Calculated properties

anatase TiO$_{2}$ co-doped with 1 Dy on Ti and 1 F on O sites per 16 formula units, lowest arrangement found, stress-free, space group Pm by DD-PBE0 on r2SCAN+rVV10 geometries (remark: not checked against measurements; functionals give different space groups; 4f levels left out) -> calculated E$_{gap}$ 3.61 eV
monoclinic HfO$_{2}$, Sr replacing Hf paired with Ti replacing Hf, charge -1, spin 1/2, about C1 symmetry, nucleus: Hf with 7 O at 1.98 to 2.31 Å, 2.2 Å from the atom with the most spin by PBEsol on HSE06 geometries (remark: this charge is never the stable one; the isotropic part lacks core polarization) -> ¹⁷⁷Hf Fermi contact hyperfine interaction -14.5 MHz, dipolar ¹⁷⁷Hf hyperfine coupling constant T (A∥ = a$_{iso}$ + 2T) 0.52 MHz
AlI$_{3}$/IrAl(110) adsorption system (Al/Ir-terminated, 3.9 Al/nm² preadsorbed), 1.02 nm² cell by rev-vdW-DF2 (remark: it may split as it lands) -> net Bader charge of the adsorbate -1.17 e, ΔΦ (after minus before adsorption) 0.58 eV, highest-frequency harmonic mode of the adsorbate 360 cm-1
β-Ga$_{2}$O$_{3}$ (No. 12), Mg replacing Ga paired with Zn replacing Ga, charge -1, spin 1/2, on the Ga site with 4 O at a mean 1.84 Å and the Ga site with 6 O at a mean 2.00 Å, about C1 symmetry, nucleus: Mg with 6 O at 2.01 to 2.14 Å, part of the defect, 2.07 Å from the atom with the most spin by HSE06 -> ²⁵Mg quadrupolar coupling constant C$_{Q}$ -4.10 MHz, asymmetry parameter of the electric-field-gradient (EFG) tensor 0.75, site spin magnetisation (Voronoi-cell integration) -0.004 electrons, site-projected net spin of s character (PAW sphere) -0.001 electrons, atomic p spin population ρ$_{p}$ (PAW sphere) -0.001 electrons
Ge(100)-(2×1):H with one H per dimer atom, etch step (*Ge)2(*GeH)GeH + Br(g) → (*Ge)2(*GeH)Ge• + HBr(g) (Br• taking H), 1.28 nm² cell by HSE06-D3(BJ)//r2SCAN+rVV10 with a CCSD(T) cluster correction (remark: this method missed its lab check on barriers; no saddle was found; semilocal DFT tends to lower or remove radicals' barriers; the barrier from the intact adsorbed state is unknown; the path is probably at a poor site) -> overall activation barrier including desorption (largest uphill energy difference from any state to a later one) 0.22 eV
non-crystalline Ga-Zn oxide of metal composition Ga:Zn = 1:2, Zn atom (bonded to 4 O; 3.50 Å from the defect) at interstitial H (charge -1; as H on metal; nearest metals Zn at 1.7 Å, Zn at 1.7 Å, Zn at 2.6 Å, Ga at 2.7 Å and Zn at 2.7 Å) by LAK on r2SCAN geometries (remark: such values missed their lab check; a learned potential made the glass; usually not the lowest form at this charge) -> ⁶⁷Zn NQCC (C_Q) -36.9 MHz
a-InGaZnO (In:Ga:Zn = 2:1:3), Zn atom (with a share of the trapped electrons; neighbours O at 1.96, 1.96 and 1.97 Å; H at 1.61 Å; nearest metal Zn at 2.83 Å; 1.61 Å from the defect) at an O vacancy holding one H (charge -1; as H on metal; the missing O was bonded to 2 In and 2 Zn; nearest metals Zn at 1.5 Å, In at 1.7 Å, Zn at 2.1 Å, In at 2.5 Å and In at 3.5 Å) by r2SCAN ΔSCF (remark: not checked against measurements; a learned potential made the glass; it may ionize in a larger cell; metals trap two of the electrons, and in HSE06 such forms are almost never as stable as charge +1; without the cell's charged background, about 0.2 eV higher per unit of positive charge) -> Zn 2p core-level binding energy shift relative to the Zn average in the defect-free film -0.34 eV
Al$_{3}$Ti intermetallic (No. 139), N in an interstitial position paired with an Al vacancy defect, vacancy on the 4d Al site, D022 structure by PBEsol (remark: not checked against measurements) -> ΔE$_{f}$ relative to the most stable N site (Al-rich limit set by E$_{f}$ = 0 for a native defect) 2.02 eV, ΔE$_{f}$ relative to the most stable N site (Ti-rich limit set by E$_{f}$ = 0 for a native defect) 1.40 eV, ΔE$_{f}$ relative to the most stable N site (midpoint chemical potentials) 1.71 eV
ABC-type thermal ALD of Ni₂Al₃ (A = Ni(acac)2, B = AlCl₃, C = H₂) on Ni₂Al₃(10-11) with Al termination, doses: 10 Pa for 2 s then 100 Pa for 10 s then 100 Pa for 10 s, with 5 s purges, acac: acetylacetonate by a mean-field microkinetic model on optB88-vdW//rev-vdW-DF2 (worse than guessing on published processes) (remark: this model missed its lab check; the precursor already loosens a ligand as it lands; the model has no sink for the precursor's carbon, so any that stays limits growth; saturation is unsure, as dense layers rebuild the surface; no growth of Ni2Al3, with solid C favoured; that may be false, as this functional puts deposition too far uphill) -> net growth per cycle of aluminum at a deposition temperature of 200 °C 0.00 atoms/nm², net growth per cycle of nickel at a deposition temperature of 200 °C 0.00 atoms/nm²
Cu (No. 225), Co-P pair (Co on Cu's site and P on Cu's site), 108-site supercell, 4.38 Å apart, on lattice sites 4.37 Å apart, sharing 2 host neighbours by RPBE on rescaled r2SCAN geometries (remark: the same calculation in r2SCAN missed its lab check on indium's pairs in Cu and Ag) -> E$_{bind}$ (> 0 attractive, < 0 repulsive) 0.030 eV
a-BN with sp² hybridization, reaction B-N + H2S → B-SH + H-N of one molecule with one B-N bond, at one 1.51 Å bond picked as typical, with the attacked B bonded to 3 N, and the leaving N to 3 B at angles of 102° and 125° to the bond, in the product by r2SCAN+rVV10 (remark: the glass is a bond-switching model; other bonds change too) -> distance of the departing nitrogen atom from the attacked boron atom 3.15 angstrom, B···S separation of the attacked centre and the guest molecule's S 1.87 angstrom, separation between the incoming molecule's S and the transferred H 4.32 angstrom, distance between the leaving N and the transferred H 1.03 angstrom
Si$_{3}$H$_{8}$* → SiH$_{3}$SiH$_{2}$* + SiH$_{3}$* on CoSi$_{2}$(111) with Si termination and a PF$_{3}$ precoverage of 1.8 per nm², 1.12 nm² cell by optB88-vdW//rev-vdW-DF2 (remark: the same calculation in rev-vdW-DF2 missed its lab check on clean surfaces' barriers; an adsorbed state may be short-lived) -> reverse reaction barrier with respect to separately adsorbed products 1.92 eV
bulk ZnO (P63mc) in which niobium occupies 6.25% of the zinc positions (impurity density 2.6×10²¹ cm⁻³), periodic array of neutral dopants, at the undoped r2SCAN lattice, no spin-orbit coupling by HSE06 on r2SCAN geometries (remark: not checked against measurements; unreliable, as the coarse k-mesh may polarize the carriers falsely) -> minority-spin VBM minus majority-spin VBM 0.023 eV, spin splitting at the bottom of the conduction band (E$_{minority}$ − E$_{majority}$) 0.206 eV
aqueous conversion of [Ce(C2H4NO2)3(H2O)3] (tricapped trigonal prismatic, doublet, ligand bound by 3 amine N and 3 carboxyl O) to [Ce(C2H4NO2)3(H2O)2] (dodecahedral, doublet, ligand bound by 3 amine N and 3 carboxyl O), balanced by liquid water; ligand, in any protonation state: glycinate by ωB97M-V/SMD//B3LYP-D4 with no outer waters (remark: not checked against measurements) -> standard Gibbs energy difference (products − reactants) at 25 °C -1.9 kJ mol⁻¹
a-InGaZnO (In:Ga:Zn = 2:3:1), In atom (bonded to 6 O; 2.90 Å from the defect) at interstitial H (charge +1; as a hydroxyl; nearest metals Ga at 2.5 Å, Zn at 2.6 Å, Zn at 2.8 Å, In at 2.9 Å and In at 2.9 Å) by LAK on r2SCAN geometries (remark: such values missed their lab check, which had only other elements; a learned potential made the glass) -> ¹¹⁵In NQCC (C_Q) -119 MHz
bare W(110), C atom (bonded to 3 H and C; one of 4 alike) of intact adsorbed Si(OEt)4, coverage 0.88 per nm² by r2SCAN on r2SCAN+rVV10 geometries (remark: partly dissociated, with a bond stretched by over 18%; at best metastable, as a reacted form is lower) -> ground-state QTAIM charge of C 0.04 e, Bader charge on C in the core-hole state, including the charge of the hole -1.09 e, adsorbate's uptake of Bader electrons in response to core ionisation (overstates the charge transfer) 0.45, max–min spread in initial-state C 1s chemical shifts among like atoms 0.28 eV